DFT results

1. bare Ru(0001) surface, HfI4 adsorbed on a full inhibitor layer of pyridine (bound by pyridine → pyridine*; 2.5 per nm²), in-plane cell area 1.57 nm²: rev-vdW-DF2//r2SCAN+rVV10 (remark: not checked against measurements) molecular ΔE_ads (negative for binding) -0.58 eV
2. Si(100)-(2×1):H with one H per dimer atom, bis(2,4-dimethylpentadienyl)ruthenium adsorbed, in-plane cell area 1.18 nm²: r2SCAN+rVV10 (remark: not checked against measurements; crowded by its periodic images) molecular ΔE_ads (negative for binding) -0.58 eV
3. amorphous Al2O3 with 7.2 OH sites per square nanometer on which Ru(PhEt)(Et-chd) has chemisorbed by Ru-O bond formation and H transfer from surface O-H to the Et-chd ligand, H2 adsorbed, in-plane cell area 1.11 nm²: r2SCAN+rVV10 (remark: not checked against measurements; one patch of a glass that a learned potential made; the slab has a lower form) molecular ΔE_ads (negative for binding) -0.11 eV
4. a-HfO2 (6.7 OH/nm²), dimethylbis(methylcyclopentadienyl)hafnium adsorbed, in-plane cell area 1.19 nm²: r2SCAN+rVV10 (remark: not checked against measurements; crowded by its periodic images; one patch of a glass that a learned potential made) molecular ΔE_ads (negative for binding) -1.41 eV
5. amorphous MoO3 with 4.1 OH per nm² (a model of molybdenum's native oxide), butanethiol adsorbed, 1.46 nm² cell: HSE06-D3(BJ)//r2SCAN+rVV10 (remark: not checked against measurements; one patch of a glass that a learned potential made) molecular ΔE_ads (negative for binding) -0.83 eV
6. bare W(110) surface, H2O adsorbed on a full inhibitor layer of hexanethiol (bound by HexSH → C6H13S* + ½ H2; 6.1 per nm²), in-plane cell area 1.48 nm²: optB88-vdW//r2SCAN+rVV10 (remark: r2SCAN+rVV10 missed its lab check on layers' densities and losses; includes a rearrangement of the surface; the reference surface relaxed to a lower form) molecular ΔE_ads (negative for binding) -0.12 eV
7. methylated amorphous SiO2 (a model of SiOCH), with 2.8 Si-CH3 and 1.4 OH per nm², bis(ethylcyclopentadienyl)ruthenium adsorbed on a full inhibitor layer of butyl(dimethylamino)dimethylsilane (bound by SiMe2(nBu)(NMe2) + H* → SiC6H15* + C2H7N; 0.7 per nm²), 1.45 nm² cell: rev-vdW-DF2//r2SCAN+rVV10 (remark: not checked against measurements; one patch of a glass that a learned potential made; the slab may have a lower form) molecular ΔE_ads (negative for binding) -0.64 eV
8. a-Ta2O5 (4.7 OH/nm²), tetrakis(dimethylamido)hafnium adsorbed on a full inhibitor layer of butanethiol (bound by BuSH + OH* → C4H9S* + H2O; 3.1 per nm²), less one molecule per cell,, in-plane cell area 1.27 nm²: optB88-vdW//r2SCAN+rVV10 (remark: not checked against measurements; one patch of a glass that a learned potential made; the slab has a lower form) molecular ΔE_ads (negative for binding) -1.79 eV
9. bare Mo(110), HfCl4 adsorbed on a full inhibitor layer of butylphosphonic acid (bound by BuPO3H2 → PC4H10O3* + ½ H2; 5.9 per nm²), less one molecule per cell,, 1.54 nm² cell: rev-vdW-DF2//r2SCAN+rVV10 (remark: not checked against measurements; the reference layer relaxed to a lower form) molecular ΔE_ads (negative for binding) -0.34 eV
10. a-Si3N4 slab terminated by NH2 (4.3 nm⁻²) and NH (4.3 nm⁻²), WF6 adsorbed, in-plane cell area 1.16 nm²: rev-vdW-DF2//r2SCAN+rVV10 (remark: not checked against measurements; one patch of a glass that a learned potential made; the adsorbed molecule has a nearly broken bond; the slab has a lower form) molecular ΔE_ads (negative for binding) -1.05 eV
11. a-InGaZnO4 (6.9 OH/nm²), tricarbonyl(trimethylenemethane)ruthenium adsorbed on a full inhibitor layer of butanethiol (bound by BuSH + OH* → C4H9S* + H2O; 5.2 per nm²), in-plane cell area 1.16 nm²: HSE06-D3(BJ)//r2SCAN+rVV10 (remark: not checked against measurements; one patch of a glass that a learned potential made; the slab has a lower form) molecular ΔE_ads (negative for binding) -0.53 eV
12. bare Co(0001) surface, HfCl4 adsorbed, in-plane cell area 0.84 nm²: optB88-vdW//r2SCAN+rVV10 (remark: not checked against measurements) molecular ΔE_ads (negative for binding) -1.86 eV